{"formula": "CaTi2O5", "sg": "Pbam", "xc": "r2SCANh", "calculated least direct gap [eV]": 4.07, "density [g/cm³]": 3.82, "energy above competing phases [meV/atom]": -6}